Simulation summary

[r2SCAN with semicore states] low-density amorphous structure of InGaZnO4 at 4.75 grams per cubic centimetre, In atom (bonded to 6 O at 2.08 to 2.32 Å), quenched sample no. 8, free of defects (remark: such values missed their lab check, which had only other elements; a learned potential made the glass): ¹¹⁵In quadrupole coupling C_Q (eQV_zz/h) = 197 MHz
[r2SCAN on r2SCAN+rVV10 geometries] bare TiN(100), intact adsorbed HCOOH, coverage 0.86 per nm² (remark: at best metastable, as a reacted form is lower): Φ_(surface+adsorbate) = 2.66 eV
[one-shot HSE06 on r2SCAN+rVV10 orbitals and geometries] isolated AlN(100) slab of 6 cation planes built from the B1 (Fm-3m) phase, without adsorbed species (remark: not checked against measurements): E_surf (mean of both faces) = 1.5 J/m², ΔE vs. bulk WZ (P63mc) = 565.9 meV per cation, energy of the crystal that it was cut from relative to the bulk wurtzite (P63mc) phase = 314.4 meV per cation
[r2SCAN ΔSCF on r2SCAN+rVV10 geometries] a-SiO2 with OH coverage of 4.1 nm⁻², Cl atom (in AlCl2; bonded to Al; accepting 2 H bonds from O) of the adsorbed product of the step O-H* + AlCl3 → O-AlCl2* + HCl, areal coverage of 0.69 per square nanometer (remark: not checked against measurements; one small patch, and a learned potential made the glass; the surface is metastable, as it has a lower form; the product may have lower forms): Cl 2p3/2 binding energy minus that of Cl bonded to Al in gaseous AlCl3 = -0.97 eV, Cl 2p3/2 BE shift, initial-state part (reference: Cl bonded to Al in gas-phase AlCl3) = -0.26 eV, screening contribution to the Cl 2p3/2 binding energy shift with respect to Cl bound to Al in gaseous AlCl3 = -0.71 eV
[r2SCAN+rVV10] wurtzite Al0.75Sc0.25N with B on 8.33% of the cation sites, (0001) film at +2% biaxial strain, one quasi-random Al32Sc12B4N48 cell, single domain (remark: this method missed its lab check): d33,f along the film normal = 14.43 pm/V
[r2SCAN+rVV10//rev-vdW-DF2] reaction AlCpI* → AlI* + (Cp)* on Al/Sc-terminated Al3Sc(111) (remark: the same calculation in rev-vdW-DF2 missed its lab check): ETS − EIS, with the adsorbed reactant as initial state = 0.27 eV
[CCSD(T)//ωB97X-D3(BJ)] gas-phase DI channel e⁻ + SnFBr3 → 2e⁻ + SnBr3⁺ + F (remark: not checked against measurements): reaction threshold energy from thermochemistry at 0 K = 12.85 eV
[r2SCAN on r2SCAN+rVV10 geometries] bare m-HfO2(-111) surface, Mo atom (in ClMoO2; bonded to 2 O and Cl, and to 2 O of the surface) of the adsorbed product of the step MoO2Cl2 → MoO2Cl* + Cl*, areal coverage of 0.76 per square nanometer (remark: the product may have lower forms): ground-state partial charge on Mo from Bader analysis = 2.60 e